Computed values

amorphous indium-zinc oxide (1:5 In:Zn), O atom (neighbours Zn at 1.99 Å (which has 4 O), Zn at 2.02 Å (4 O), Zn at 2.02 Å (4 O), In at 2.21 Å (5 O); 2.44 Å from the defect) at an O vacancy (charge +2; the missing O was bonded to 2 In and 2 Zn; nearest metals Zn at 2.0 Å, In at 2.4 Å, Zn at 2.6 Å, In at 2.9 Å and Zn at 3.3 Å); r2SCAN with a full core hole (remark: such values missed their lab check; a learned potential made the glass); change in oxygen K-edge X-ray absorption onset energy from that of the same atom without the defect -0.37 eV; O K-edge absorption centroid shift relative to the same atom without the defect 0.12 eV
amorphous gallium-zinc oxide (5:1 Ga:Zn), O atom (of a hydroxyl; neighbours Ga at 1.84 Å (which has 4 O), Ga at 1.89 Å (5 O); H at 1.044 Å; 1.04 Å from the defect) at interstitial H (charge +1; as a hydroxyl; nearest metals Ga at 2.3 Å, Ga at 2.4 Å, Zn at 2.4 Å, Ga at 2.7 Å and Ga at 2.8 Å); r2SCAN with half a core hole (remark: such values missed their lab check; a learned potential made the glass); change in oxygen K-edge X-ray absorption onset energy from that of the same atom without the defect 1.68 eV; O K-edge absorption centroid shift relative to the same atom without the defect 1.79 eV